Simulation summary

With r2SCAN+rVV10, we obtain for RbCaLaBr6 in P-31c an in-plane (ab) hole effective mass of 13 m_e and a c-axis hole effective mass of 2.2 m_e. Calculations on C30H44P2PtS2 in P-1 with r2SCAN+rVV10 yield a mh* at 7° from [10−1] of 3.5 m_e and a hole mass 14° off the (010) normal of 36 m_e. With DFT-r2SCAN, we obtain for PmBiPa2O8 in Pmmm a mh* along b of 0.52 m_e, an effective mass of holes in the a direction of 1.2 m_e and a c-axis hole effective mass of 2.0 m_e. Calculations on BaZrNb2O8 in P-3m1 with DFT-r2SCAN yield an in-plane (ab) hole effective mass of 3.2 m_e and a c-axis hole effective mass of 3.6 m_e. With DFT-r2SCAN, we obtain for RbEu(SO4)2 in C2/c a c-axis hole effective mass of 7.4 m_e and a mh* along b of 16 m_e. Calculations on C18H18OSi in P2_1 with r2SCAN+rVV10 yield a mh* along b of 6.0 m_e, a hole effective mass perpendicular to the bc plane of 7.4 m_e and a c-axis hole effective mass of 16 m_e. With r2SCAN+rVV10, we obtain for C12H12Br2Cl2CuN2 in P-1 a mh* at 14° from [01−1] of 25 m_e. Calculations on Rb2ZrSe3 in Cmcm with r2SCAN+rVV10 yield a c-axis hole effective mass of 0.26 m_e, a mh* along b of 1.3 m_e and an effective mass of holes in the a direction of 19 m_e. Calculations on SrCaMn2O6 in Pmc2_1 with r2SCAN+U yield a mh* along b of 2.7 m_e, a c-axis hole effective mass of 2.9 m_e and an effective mass of holes in the a direction of 3.1 m_e. With r2SCAN+rVV10, we obtain for C14H12N2O4Pb in P-1 a mh* at 16° from [1−10] of 11 m_e and a mh* (13° from a) of 48 m_e. Calculations on CsLiOsH6 in Cm with DFT-r2SCAN yield a mh* along b of 1.0 m_e. With DFT-r2SCAN, we obtain for SrCrIrO6 in P312 an in-plane (ab) hole effective mass of 3.1 m_e.